Cu2InAlO5 (space group P6_3/mmc, No. 194); r²SCAN; volume 11.2 Å³ per atom
W2MoN3 (space group P-6m2, No. 187), +1% biaxial strain in the (0001) plane; PET-MAD-S 1.6 (machine-learned potential); volume 10.2 Å³ per atom